Calculated properties

| Formula | Space group | Case | Method | Result |
|---|---|---|---|---|
| monoclinic Ba<sub>5</sub>Au<sub>2</sub>Zn<sub>5</sub> | C2/m | - | r2SCAN | states at the Fermi level 0.65 per eV per atom |
| monoclinic Sr<sub>2</sub>AgZnN | P2<sub>1</sub>/m | - | r2SCAN | resistivity times mean free path along worst axis 83.1 ×10⁻¹⁶ Ω m² |
| monoclinic K<sub>3</sub>Ce<sub>2</sub>MgS<sub>6</sub> | C2/m | - | r²SCAN+rVV10 | volume 25.8 Å³/atom |
| SrRhPdGa2 | P4/nmm | - | r2SCAN | electrons per atom (filled shells, Rh 4d) 8.6; band centre from the Fermi level (filled shells, Rh 4d) -2.38 eV; electrons per atom (filled shells, Pd 4d) 9.4; band centre from the Fermi level (filled shells, Pd 4d) -3.37 eV; electrons per atom (filled shells, Ga 4s) 1.3; band centre from the Fermi level (filled shells, Ga 4s) -6.66 eV |
| tetragonal K<sub>2</sub>ZnSn<sub>2</sub>Se<sub>6</sub> | P4/ncc | 119Sn Mössbauer resonance | r²SCAN+rVV10 | isomer shift against CaSnO3 or SnO2 (Sn) 1.57 mm/s; quadrupole splitting (Sn) -0.70 mm/s; field gradient Vzz (Sn) 8.28 ×10²¹ V/m²; field gradient's asymmetry (Sn) 0.35 |
| tetragonal MgHf<sub>3</sub>Ru<sub>4</sub> | P4/mmm | 99Ru Mössbauer resonance | r2SCAN | mean isomer shift against Ru metal -0.17 mm/s |
| rhombohedral NiPd<sub>6</sub>Sb<sub>2</sub> | R-3m | - | r2SCAN | nearest neighbours (Ni–Sb) 2.55 Å; nearest neighbours (Pd–Sb) 2.61 Å; nearest neighbours (Ni–Pd) 2.66 Å |
| Fr2NaHgF6 | Fm-3m | - | r2SCAN | states at the Fermi level 0.66 per eV per atom |
| tetragonal ZrTiCo | P4/nmm | - | r2SCAN | plasma frequency 4.11 eV; rms Fermi velocity 3.53 ×10⁵ m/s; resistivity times mean free path 11.3 ×10⁻¹⁶ Ω m²; lowest plasma frequency 3.48 eV; highest plasma frequency 5.13 eV; resistivity times mean free path along best axis 8.07 ×10⁻¹⁶ Ω m² |
| tetragonal HoAu<sub>2</sub>Si<sub>2</sub> | I4/mmm | - | r2SCAN | reflectance (450 nm) 50 %; reflectance (550 nm) 50 %; reflectance (633 nm) 47 %; reflectance (650 nm) 47 % |
| cubic ordered Ta<sub>0.5</sub>Nb<sub>0.5</sub> | Pm-3m | - | r2SCAN | states at the Fermi level per eV per atom of its element (Ta 5d) 1.09; states at the Fermi level per eV per atom of its element (Nb 4d) 1.16 |
| monoclinic Y<sub>2</sub>UPuP<sub>4</sub> | P2/m | - | r2SCAN | volume 23.2 Å³/atom |